Calculated properties

Li2MgZrSeS3 (Pm) / TASK / directional harmonic mean hole mass ⟨1/m_h*⟩⁻¹: 0.746 m_0
CsK2I3 (P-3m1) / r²SCAN / directional harmonic mean hole mass ⟨1/m_h*⟩⁻¹: 1.351 m_0 / G_VRH: 5.71 GPa / modulus of elasticity (Hill average): 14.68 GPa / stiffness matrix element C11: 18.12 GPa / stiffness matrix element C12: 6.09 GPa